{"formula": "electron-induced dipolar dissociation of gaseous RhH(PF₃)₃ into RhH(PF₃)₂⁺ and PF₃⁻", "xc": "r²SCAN-D4//ωB97X-D3(BJ)", "remark": "not checked against measurements", "thermochemical reaction threshold ΔE(0 K) [eV]": 10.04}
{"formula": "I-loss channel forming CClBr₂⁻ in DEA to gaseous CClBr₂I", "xc": "ωB97M-V//ωB97X-D3(BJ)", "remark": "not checked against measurements", "thermochemical reaction threshold ΔE(0 K) [eV]": -0.61}
{"formula": "H-loss channel forming SiH(CO)⁻ in DEA to gaseous SiH₂(CO)", "xc": "ωB97M-V//ωB97X-D3(BJ)", "remark": "not checked against measurements", "thermochemical reaction threshold ΔE(0 K) [eV]": 1.54}
{"formula": "reaction GeH₃F(g) + e⁻ → GeH₃⁺(g) + F(g) + 2e⁻", "xc": "B2GP-PLYP-D3(BJ)//ωB97X-D3(BJ)", "remark": "not checked against measurements", "thermochemical reaction threshold ΔE(0 K) [eV]": 13.26}
{"formula": "the gas-phase ion-pair formation e⁻ + MeCHO → HCO⁺ + CH3⁻ + e⁻", "case": "parent molecule: acetaldehyde", "xc": "ωB97M-V//ωB97X-D3(BJ)", "remark": "not checked against measurements", "thermochemical reaction threshold ΔE(0 K) [eV]": 11.74}
{"formula": "the gas-phase dissociative ionization e⁻ + SnF4(AsH3) → SnF4 + AsH3⁺ + 2 e⁻", "xc": "PBE0-D3(BJ)//ωB97X-D3(BJ)", "remark": "not checked against measurements", "thermochemical reaction threshold ΔE(0 K) [eV]": 10.17}
{"formula": "the gas-phase dissociative ionization e⁻ + HfCl2(NH3) → HfCl(NH3)⁺ + Cl + 2 e⁻", "xc": "B2GP-PLYP-D3(BJ)//ωB97X-D3(BJ)", "remark": "not checked against measurements", "thermochemical reaction threshold ΔE(0 K) [eV]": 10.77}
{"formula": "the gas-phase dissociative ionization e⁻ + Ir(MeCp)(cod) → Ir(MeCp) + cod⁺ + 2 e⁻", "case": "cod: 1,5-cyclooctadiene", "xc": "PBE0-D3(BJ)//ωB97X-D3(BJ)", "remark": "not checked against measurements", "thermochemical reaction threshold ΔE(0 K) [eV]": 13.70}
{"formula": "electron-induced dipolar dissociation of gaseous CHF₃ into H⁻ and CF₃⁺", "xc": "B2GP-PLYP-D3(BJ)//ωB97X-D3(BJ)", "remark": "not checked against measurements", "thermochemical reaction threshold ΔE(0 K) [eV]": 12.98}
{"formula": "electron-induced dipolar dissociation of gaseous CHClBr into Br⁻ and CHCl⁺", "xc": "r²SCAN-D4//ωB97X-D3(BJ)", "remark": "not checked against measurements", "thermochemical reaction threshold ΔE(0 K) [eV]": 8.91}
{"formula": "gas-phase dissociative ionization e⁻ + AlCl2(OiPr) → AlCl(OiPr) + Cl⁺ + 2 e⁻", "xc": "PBE0-D3(BJ)//ωB97X-D3(BJ)", "remark": "not checked against measurements", "thermochemical reaction threshold ΔE(0 K) [eV]": 17.87}
{"formula": "the gas-phase ion-pair formation e⁻ + SiMe2(NHSiMe3) → SiMe2⁻ + NHSiMe3⁺ (rearranged) + e⁻", "xc": "ωB97M-V//ωB97X-D3(BJ)", "remark": "not checked against measurements", "thermochemical reaction threshold ΔE(0 K) [eV]": 8.86}
{"formula": "gas-phase dissociative ionization e⁻ + NEtMe2 → (CH3)2NCHCH3⁺ + H + 2 e⁻", "case": "parent molecule: ethyldimethylamine", "xc": "PBE0-D3(BJ)//ωB97X-D3(BJ)", "thermochemical reaction threshold ΔE(0 K) [eV]": 8.85}
{"formula": "gas-phase dissociative electron attachment e⁻ + Co(MeCp)(CO)2 → Co(MeCp)(CO)⁻ + CO", "xc": "B2GP-PLYP-D3(BJ)//ωB97X-D3(BJ)", "remark": "not checked against measurements; the double hybrid and the other functionals disagree", "thermochemical reaction threshold ΔE(0 K) [eV]": 2.34}
{"formula": "gas-phase electron-impact dissociative ionization CH₂(SiCl₃)₂ + e⁻ → Cl⁺ + SiCl₃CH₂SiCl₂ + 2e⁻", "case": "parent molecule: bis(trichlorosilyl)methane", "xc": "ωB97M-V//ωB97X-D3(BJ)", "remark": "not checked against measurements", "thermochemical reaction threshold ΔE(0 K) [eV]": 17.84}
{"formula": "gas-phase dissociative electron attachment e⁻ + SiH3(iPr) → SiH2(iPr)⁻ + H", "xc": "r²SCAN-D4//ωB97X-D3(BJ)", "remark": "not checked against measurements", "thermochemical reaction threshold ΔE(0 K) [eV]": 2.61}
{"formula": "the gas-phase dissociative ionization e⁻ + GaEt2Cl → GaEtCl + C2H5⁺ + 2 e⁻", "xc": "CCSD(T)//ωB97X-D3(BJ)", "remark": "not checked against measurements", "thermochemical reaction threshold ΔE(0 K) [eV]": 11.11}
{"formula": "reaction SiH₃SiH(g) + e⁻ → Si(SiH₃)⁺(g) + H(g) + 2e⁻", "xc": "B2GP-PLYP-D3(BJ)//ωB97X-D3(BJ)", "remark": "not checked against measurements", "thermochemical reaction threshold ΔE(0 K) [eV]": 10.70}
{"formula": "dissociation of gas-phase BCl₃(NH₃) on electron capture into neutral Cl and a loose fragment complex of overall formula BCl₂(NH₃)⁻", "xc": "B2GP-PLYP-D3(BJ)//ωB97X-D3(BJ)", "remark": "not checked against measurements", "thermochemical reaction threshold ΔE(0 K) [eV]": 4.53}
{"formula": "gas-phase ion-pair formation e⁻ + TeMe(NHMe) → TeMe⁻ + NHMe⁺ (rearranged) + e⁻", "xc": "CCSD(T)//ωB97X-D3(BJ)", "remark": "not checked against measurements", "thermochemical reaction threshold ΔE(0 K) [eV]": 6.26}
{"formula": "I-loss channel forming CHI₂⁻ in DEA to gaseous CHI₃", "xc": "PBE0-D3(BJ)//ωB97X-D3(BJ)", "remark": "not checked against measurements", "thermochemical reaction threshold ΔE(0 K) [eV]": 0.07}
{"formula": "gas-phase dissociative electron attachment e⁻ + GeCl(NMe2) → GeCl⁻ + NMe2", "xc": "PBE0-D3(BJ)//ωB97X-D3(BJ)", "remark": "not checked against measurements", "thermochemical reaction threshold ΔE(0 K) [eV]": 1.89}
{"formula": "electron-induced dipolar dissociation of gaseous ZnH(CF₃) into H⁻ and Zn(CF₃)⁺", "xc": "ωB97M-V//ωB97X-D3(BJ)", "remark": "not checked against measurements", "thermochemical reaction threshold ΔE(0 K) [eV]": 10.82}
{"formula": "gas-phase dissociative electron attachment e⁻ + SiMe2(NiPr2) → SiMe2⁻ + NiPr2", "xc": "r²SCAN-D4//ωB97X-D3(BJ)", "remark": "not checked against measurements", "thermochemical reaction threshold ΔE(0 K) [eV]": 2.18}